DFT results

Task: estimate the r2SCAN with HSE06 band edges result for a titanium aluminum carbide 312 contact to zinc selenide (110) (remark: this method failed its lab check).
Answer: electron Schottky barrier 0.56 eV and hole Schottky barrier 1.73 eV

Task: estimate the r2SCAN meta-GGA result for substitutional Bi on the Ge site at the NiGe(101)/Ge(111) interface (1.79×10¹⁴ atoms/cm²) (remark: an idealized interface; this method failed its lab check).
Answer: n-type SBH 0.29 eV and Schottky barrier height for holes 0.07 eV

Experimentally, Pd on TiO2 has a Schottky barrier for electrons of 0.67 eV (initial value in air, before hydrogen exposure).
Task: estimate the r2SCAN+rVV10 with HSE06 band edges result for palladium(001) on a titanium dioxide (001) (anatase structure) substrate.
Answer: electron Schottky barrier 0.65 eV

Q: What does r2SCAN with HSE06 band edges give for a Zr5Ge3 contact to SiGe(110)?
A: The electron Schottky barrier is 0.38 eV and the hole Schottky barrier is 0.65 eV.

Task: estimate the r2SCAN+rVV10 with HSE06 band edges result for magnesium(0001) on a lanthanum scandate (100) (orthorhombic perovskite type) substrate.
Answer: electron Schottky barrier 1.50 eV

Task: estimate the r2SCAN+rVV10 with HSE06 band edges result for P63/mmc AuSn(10-10) on Fm-3m LaP(100) (remark: this method failed a lab check: a barrier's change between two metals on one substrate).
Answer: electron Schottky barrier -0.38 eV and hole Schottky barrier 0.45 eV

Q: What does r2SCAN with HSE06 band edges give for a trichromium silicide contact to silicon(001), with segregated In (remark: this method failed its lab check)?
A: The electron Schottky barrier is 0.53 eV and the hole Schottky barrier is 0.59 eV.

Q: What does r2SCAN+rVV10 with HSE06 band edges give for the Pm-3m HoMg(100)/I4_1/a barium tungstate (001) interface (remark: this method failed a lab check: a barrier's change between two metals on one substrate; 4f levels left out)?
A: The electron Schottky barrier is 0.93 eV and the hole Schottky barrier is 5.29 eV.

Task: estimate the r2SCAN with HSE06 band edges result for a V3B2 contact to diamond(001) (remark: this method failed its lab check).
Answer: electron Schottky barrier 3.98 eV and hole Schottky barrier 1.32 eV

Q: What does r2SCAN+rVV10 with HSE06 band edges give for the P6/mmm zirconium diboride (11-20)/Pca2_1 hafnium oxide (100) interface (remark: this method failed a lab check: a barrier's change between two metals on one substrate)?
A: The electron Schottky barrier is 2.10 eV and the hole Schottky barrier is 3.94 eV.

Task: estimate the r2SCAN+rVV10 with HSE06 band edges result for the P2_1/m Nb2Se3(10-1)/P2_1 HZO(001) [ferroelectric hafnia (100)] interface (remark: this method failed a lab check: a barrier's change between two metals on one substrate).
Answer: electron Schottky barrier 2.13 eV and hole Schottky barrier 3.59 eV

Task: estimate the r2SCAN with HSE06 band edges result for Ta3Sn on SiGe(110) (remark: this method failed its lab check).
Answer: electron Schottky barrier 0.57 eV and hole Schottky barrier 0.47 eV

Task: estimate the r2SCAN+rVV10 with HSE06 band edges result for the I4/mcm copper dialuminide (110)/P4_12_12 silica(101) interface (remark: this method failed a lab check: a barrier's change between two metals on one substrate).
Answer: electron Schottky barrier 2.63 eV and hole Schottky barrier 4.93 eV

Task: estimate the r2SCAN with HSE06 band edges result for an Ir2Si contact to silicon(110), with segregated Mg (remark: this method failed its lab check).
Answer: electron Schottky barrier 0.72 eV and hole Schottky barrier 0.40 eV

Q: What does r2SCAN+rVV10 with HSE06 band edges give for the Cmcm scandium monosilicide (111)/P-3m1 zirconium disulfide (0001) interface (remark: this method failed a lab check: a barrier's change between two metals on one substrate)?
A: The electron Schottky barrier is 0.24 eV and the hole Schottky barrier is 1.43 eV.

Q: What does r2SCAN+rVV10 with HSE06 band edges give for the Pm-3m Ti3InN(111)/Fd-3m silicon(111) interface (remark: this method failed a lab check: a barrier's change between two metals on one substrate)?
A: The electron Schottky barrier is 0.51 eV and the hole Schottky barrier is 0.61 eV.